First-principles data

At the PBE level, Ta4C5 (I4/m) (+1% biaxial strain parallel to (001)) shows a strain component in the direction normal to (001) of -0.440 %.
At the r²SCAN level, CsSnBrI2 perovskite (P4/mmm) (+0.75% biaxial strain parallel to (001)) shows a strain component in the direction normal to (001) of -0.219 %.
At the PBEsol level, BaSrHfTiO6 (P4/nmm) (-2.25% biaxial strain in the (001) plane) shows a strain component in the direction normal to (001) of 1.274 %.
According to r²SCAN, CsSnCl2Br (P4/mmm) (+2% biaxial strain parallel to (001)) has a strain component in the direction normal to (001) of -0.610 %.
At the LDA level, zirconium titanate (ZrTiO4) (I-4m2) (-1% biaxial strain parallel to (001)) shows a strain component in the direction normal to (001) of 1.428 %.
According to PBE, LuPrSn6 (P4/mmm) (-0.8% biaxial strain parallel to (001)) has a strain component in the direction normal to (001) of 1.132 %.
At the PBEsol level, PdCoSi4 (P4/mmm) (+1.5% biaxial strain parallel to (001)) shows a strain component in the direction normal to (001) of -2.137 %.
At the PBEsol level, Zr2Ga3Al3 (I-4m2) (+1.6% biaxial strain parallel to (001)) shows a strain component in the direction normal to (001) of -0.822 %.
According to PBE, In2PAs (P-4m2) (-3% biaxial strain parallel to (001)) has a strain component in the direction normal to (001) of 3.129 %.
At the PBE level, GeSi5N8 (I-4) (+1.5% biaxial strain parallel to (001)) shows a strain component in the direction normal to (001) of -1.554 %.
According to PBEsol, HfO2 (P42/nmc) (+1.6% biaxial strain in the (001) plane) has a strain component in the direction normal to (001) of -0.603 %.
According to PBE, chalcopyrite copper gallium diselenide (I-42d) (+1.5% biaxial strain parallel to (001)) has a strain component in the direction normal to (001) of -1.702 %.
At the PBEsol level, Ba3ZrTi2O9 (P4mm) (+1% biaxial strain parallel to (001)) shows a strain component in the direction normal to (001) of -1.036 %.
According to PBEsol, K2NiF4-type distrontium ruthenate (-0.75% biaxial strain parallel to (001)) has a strain component in the direction normal to (001) of 0.425 %.
According to r²SCAN, W2MoGe3Si3 (I4mm) (+2% biaxial strain parallel to (001)) has a strain component in the direction normal to (001) of -0.706 %.
At the PBEsol level, Fe3Co2 (I4/mmm) (+1.5% biaxial strain parallel to (001)) shows a strain component in the direction normal to (001) of -1.616 %.